Computed values

With DFT (PBEsol), we obtain for LiCuC2 (P4/mmm, no. 123) an average volume per atom of 13 A^3/atom.
With DFT (r2SCAN), we obtain for ScIn5N6 (P3m1, no. 156) a CBM effective mass of 0.10 m0.
Calculations on TiCuCoAl (F-43m) with DFT (LDA) yield an average volume per atom of 12 A^3/atom.
Calculations on stannous fluoride (SnF2) (C2/m, no. 12) with hybrid DFT (HSE06) yield a calculated E_gap of 3.1 eV.